DFT results

- freestanding Hf0.5Zr0.5O2 membrane with (001) faces and 6 cation layers, derived from the polar oIII polymorph (Pca2_1), polar axis c, Hf and Zr in alternate planes, 1×2 cell, with 1 × (O²⁻ added on the positive face and O²⁻ taken off on the negative face) per 53 Å² cell: r2SCAN+rVV10 (remark: not checked against measurements; it may have no barrier to the lower form; only metastable) relative change in interlayer spacing from the bulk value for cation layers 3 and 4 (layer 1 at the positive face of the polarisation) -1.0 %, relative change in interlayer spacing from the bulk value for cation layers 4 and 5 (layer 1 at the positive face of the polarisation) 0.3 %